DFT results

When CH$_{3}$N(CH$_{2}$)CH$_{2}$CH$_{2}$N(CH$_{3}$)CH$_{3}$_ad on the CoAl(110) facet terminated by both Al and Co and already bearing AlCl at a surface density of 4.4 nm⁻² (slab area 0.91 × 10⁻¹⁴ cm² per cell) is calculated with rev-vdW-DF2, the C–C bond distance in the adsorbate is 1.53 Å.
When SiHN(C(CH$_{3}$)(NCH$_{3}$))(CH$_{3}$) adsorbed on NiSi(010) with mixed Ni/Si termination (lattice axes ordered b < a < c) is calculated with rev-vdW-DF2, the C–C bond distance in the adsorbate is 1.53 Å, the d_N–Si of the adsorbed species is 1.79 Å and the d_Si–H of the adsorbed species is 1.50 Å.